Calculated properties

Compound, Symmetry, Theory, Result
Sc2Mo3O12, Pbcn, DFT-r2SCAN, occupation n_3d per Sc atom 1.1; occupied Sc 3d band centre relative to the VBM -2.51 eV; occupation n_4d per Mo atom 3.4; occupied Mo 4d band centre relative to the VBM -3.49 eV; occupation n_2p per O atom 4.8; occupied O 2p band centre relative to the VBM -1.78 eV
PaZrMoO6, P-31c, r²SCAN+U, max. atomic-sphere spin moment m_s 1.86 μB; average spin splitting in the highest 1 eV of occupied states 0.013 eV; splitting between spin-up and spin-down bands averaged over the bottom 1 eV of empty states 0.011 eV; ΔE (lowest non-altermagnetic order minus lowest altermagnetic order) 0.1 meV per magnetic atom
Ge3Si13, P1, DFT-r2SCAN, distance to the convex hull 5 meV/atom; cohesive energy 4.52 eV/atom; ρ 2.94 g cm⁻³
Hf3AuN, Cmcm, DFT-r2SCAN, second-order elastic constant C11 315 GPa; second-order elastic constant C12 127 GPa; second-order elastic constant C13 118 GPa; second-order elastic constant C22 271 GPa; second-order elastic constant C23 127 GPa; second-order elastic constant C33 329 GPa
Rb5AuO2Te, P4/mmm, r²SCAN+rVV10, E_form -1.2 eV/atom
La2PdZn4Ga3, P-4m2, DFT-r2SCAN, occupation n_5d per La atom 2.3; mean energy of the filled lanthanum 5d states measured from the Fermi level -2.29 eV; occupation n_4f per La atom 0.2; mean energy of the filled lanthanum 4f states measured from the Fermi level -1.60 eV; occupation n_4d per Pd atom 9.4; mean energy of the filled palladium 4d states measured from the Fermi level -3.08 eV
Cs2PuBr6, Fm-3m, r²SCAN+U, occupation n_5p per Cs atom 6.0; occupied Cs 5p band centre relative to the VBM -6.69 eV; occupation n_6d per Pu atom 2.4; occupation n_5f per Pu atom 4.9; occupied Pu 5f band centre relative to the VBM -1.65 eV; occupation n_4p per Br atom 5.4
PdPt2Ga6, P-3m1, DFT-r2SCAN, Drude plasma frequency 7.76 eV; r.m.s. Fermi speed 10.6 ×10⁵ m/s; ρ_0λ product 8.96 ×10⁻¹⁶ Ω m²; smallest principal plasma frequency 7.43 eV; maximum Drude plasma frequency 7.92 eV; product of bulk resistivity and mean free path (ρ_0λ) along the optimal axis 8.67 ×10⁻¹⁶ Ω m²